Within rev-vdW-DF2, adsorbed Rh(C$_2$H$_4$)$_2$(acac) on rhodium (211) carrying 11.2 H adatoms/nm² (1.78 nm² cell, acac: acetylacetonate) is found to have a maximum C-O bond length within the adsorbate of 1.36 angstrom.
Cu(P(CH3)3)(acac) adsorbed on Al-terminated θ-CuAl2(001) precovered with 8.2 O per nm² (1.83 nm² cell, acac: acetylacetonate) was studied in rev-vdW-DF2 (remark: the surface itself rearranges; the layer rearranges into a lower form than its reference; it may split as it lands; the search may have missed a lower arrangement of the layer), where its maximum C-O bond length within the adsorbate equals 1.45 angstrom, its length of the Cu–P bond in the adsorbed state equals 2.23 angstrom and its length of the C–P bond in the adsorbed state equals 1.83 angstrom.